Simulation summary

When NaThReH6 (space group F-43m) is calculated with hybrid DFT (HSE06), the calculated least direct gap is 3.08 eV.

When Ca3O(OH)4 (space group P-3m1) is calculated with hybrid DFT (HSE06), the calculated least direct gap is 5.62 eV.

When Li3Ga(BO3)2 (space group P-1) is calculated with hybrid DFT (HSE06), the calculated least direct gap is 6.35 eV.

We ran HSEsol on potassium hexachlorohafnate(IV) (space group Fm-3m) and found that its calculated least direct gap is 5.33 eV, its density is 3.15 g/cm³ and its energy above competing phases is 15 meV/atom.

We ran HSEsol on Rb2InBr5 (space group I4mm) and found that its calculated least direct gap is 3.83 eV, its density is 3.70 g/cm³ and its energy above competing phases is 31 meV/atom.

When Ca2ZrTiO6 (space group R3) is calculated with DFT (r2SCAN), the calculated least direct gap is 4.39 eV.

We ran hybrid DFT (HSE06) on Ag2PbHg2O4 (space group P4/nbm) and found that its calculated least direct gap is 2.17 eV.

We ran hybrid DFT (HSE06) on thorium oxydifluoride (space group Pnma) and found that its calculated least direct gap is 6.93 eV.

We ran DFT (r2SCAN) on Tl3CuMn2S4 (space group Cm) and found that its calculated least direct gap is 1.21 eV.

When molybdenum(V) chloride (space group Pnna) is calculated with r²SCAN+U+rVV10, the calculated least direct gap is 0.84 eV.

When TaPtIn (space group F-43m) is calculated with hybrid DFT (HSE06), the calculated least direct gap is 1.48 eV.

We ran DFT (r2SCAN) on osmium(IV) chloride (space group Cmmm) and found that its calculated least direct gap is 1.11 eV.